Simulation summary

When a (010) surface slab of Ti3Ir2NiIn2Al (around 13 Å in thickness, indices relative to the ordered structure's axes) is calculated with r2SCAN meta-GGA, the theoretical E_g is 0.0 eV.
We ran r2SCAN meta-GGA on a (11-20) slab of RbScTe2 in R-3m, No. 166 (4.3 Å thick) and found that its theoretical E_g is 2.2 eV.